Calculated properties

crystal & symmetry & case & theory & remark & thin-film resistivity at 295 K and 5 nm thickness [μΩ·cm] & thin-film resistivity at 295 K and 10 nm thickness [μΩ·cm] & thin-film resistivity at 295 K and 20 nm thickness [μΩ·cm] & thin-film resistivity at 295 K and 50 nm thickness [μΩ·cm] \\
\hline
Ni3Sn4 & C2/m & single-crystalline, specularity parameter p = 0, average over crystal orientations & PBEsol + a Boltzmann size-effect model & not checked against measurements; its bulk resistivity comes from a calculation that missed its lab check & 30.0 & 22.3 & 18.1 & 15.6 \\